Computed values

Crystal, Symmetry, Case, Theory, Calculated band gap [eV]
trigonal Hf3VP4, "P3m1, trigonal", in the Hf3TiP4 lattice, HSE06, 0.0
tetragonal Ti2NiSi, "P4/mmm, tetragonal", in the V2NiSi lattice, r²SCAN, 0.0